When single C atom on free-standing 1H-WS<sub>2</sub> (monolayer), two S vacancies, one per face, at the shortest possible distance (in the landing configuration) is calculated with HSE06-D3(BJ) on r2SCAN+rVV10 geometries, the calculated occupied–unoccupied gap at the Brillouin-zone centre (79-atom periodic sheet) is 1.84 eV.